CuAlBi in P6_3mc, #186 by DFT (r2SCAN) → computed bandgap energy 0.0 eV
Ba3HfZr2O9 in P-3m1, #164, +2.25% shear strain between [0001] and [11-20] by hybrid DFT (HSE06) → wavenumber of the lowest-lying optical phonon at the Brillouin zone centre (negative if imaginary) 84.57 1/cm
CaIn2As2 in R-3m, #166 by DFT-PBEsol → E_f -0.6 eV per atom
BSeF in Amm2, #38 by r2SCAN+D3(BJ) → mean atomic volume 20 Å^3/atom